O vacancy with 2 H atoms added near the interface between orthorhombic Hf$_{0.5}$Zr$_{0.5}$O$_{2}$(100) and amorphous SiO$_{2}$, in orthorhombic Hf$_{0.5}$Zr$_{0.5}$O$_{2}$, 5.9 Å from interface 1
functional: HISS
remark: one site in one model; a broken-symmetry spin state; the same calculation in HSE06 missed its lab check
ε(-1/-2) above the valence band of orthorhombic-phase Hf$_{0.5}$Zr$_{0.5}$O$_{2}$: 6.10 eV
ε(-2/-3) above the valence band of orthorhombic-phase Hf$_{0.5}$Zr$_{0.5}$O$_{2}$: 6.15 eV

O vacancy with 2 N in place of 2 O beside it near the interface of orthorhombic Hf0.5Zr0.5O2(100) on amorphous Al2O3, 0.0 Å into the a-Al$_{2}$O$_{3}$ from interface 1
functional: r²SCAN
remark: one site in one model; involves a charge at which two N have bonded as N2 or its anion; the defect moves or rebonds away from this site; includes a wider rearrangement of the stack; the same calculation in HSE06 missed its lab check
ε(+2/0) above the valence band of orthorhombic-phase Hf$_{0.5}$Zr$_{0.5}$O$_{2}$: 2.64 eV